Simulation summary

According to SevenNet-0 (machine-learned potential), Cu₂AlBS₄ in I4̄ (+1.6% (001) biaxial strain, out-of-plane dimension fixed) (remark: without LO-TO splitting) has a maximum zone-center phonon frequency (no LO-TO splitting) of 537 cm⁻¹. At the PET-OMat-S (machine-learned potential) level, rock salt barium monotelluride in Fm3̄m (-1.5% biaxial strain parallel to (110)) (remark: without LO-TO splitting) shows a maximum zone-center phonon frequency (no LO-TO splitting) of 98 cm⁻¹.